Compound; Symmetry; Functional; Result
LiCdInTe2Se; P1, triclinic; HSE06 hybrid DFT; cell volume per atom 31 Å³/atom
Sc4HfN4; R-3m, rhombohedral; r2SCAN meta-GGA; "C33 301.1 GPa; C44 59.86 GPa; Poisson's ratio (Hill) 0.247; longitudinal sound speed in the polycrystalline material 7.095 km s⁻¹; transverse wave speed cT in a polycrystalline solid 4.113 km s⁻¹; Debye temperature from elastic constants 578.9 K"